{"formula": "a-InGaZnO (In:Ga:Zn = 2:1:3)", "case": "In atom (bonded to 6 O; 3.90 Å from the defect) at an O vacancy (charge +2; the missing O was bonded to 1 In and 3 Zn; nearest metals Zn at 1.9 Å, Zn at 2.1 Å, In at 2.5 Å, Zn at 2.6 Å and Zn at 3.1 Å)", "xc": "r2SCAN meta-GGA", "remark": "such values missed their lab check, which had only other elements; a learned potential made the glass", "¹¹⁵In NQCC (C_Q) [MHz]": -180, "EFG asymmetry parameter η": 0.37}
{"formula": "4H-silicon carbide", "case": "pair made of a P-on-C substitution and a vanadium-on-Si substitution, 4H polytype, charge 0, spin 1, on the quasi-cubic site of C and the quasi-cubic site of Si, about C3v symmetry, nucleus: Si with 4 C at 1.84 to 1.93 Å, 2.69 Å from the atom with the most spin, mean of 3 alike", "xc": "r2SCAN on HSE06 geometries", "net spin within the atom's Voronoi cell [electrons]": 0.021}
{"formula": "reaction Ta(N(CH3)2)5(NH)* + H* → Ta(N(CH3)2)4(NH)* + HN(CH3)2* on N-terminated ε-TaN(10-11)", "xc": "optB88-vdW//rev-vdW-DF2", "remark": "the same calculation in rev-vdW-DF2 missed its lab check", "E_act vs. separately adsorbed reactants [eV]": 1.89}
{"formula": "a-GeS2", "case": "one triplet O2 molecule, static, min.-energy site, 1 cell, d(center–nearest atom) = 2.77 Å in pristine glass, min. contact d(O···S) = 3.29 Å", "xc": "r2SCAN+rVV10", "remark": "a learned potential made the glass; the search can miss sites where the gas takes an electron or reacts", "guest harm. vib. freq. (highest, glass fixed) [cm-1]": 1600, "2nd largest harmonic wavenumber of the guest species with the host immobilized [cm-1]": 110, "3rd highest harmonic eigenfrequency of the guest with the glass immobilised [cm-1]": 90, "harmonic wavenumber ν̃ of the 4th highest guest mode in a rigid glass matrix [cm-1]": 70, "harmonic wavenumber ν̃ of the 5th highest guest mode in a rigid glass matrix [cm-1]": 60, "harmonic wavenumber ν̃ of the 6th highest guest mode in a rigid glass matrix [cm-1]": 30}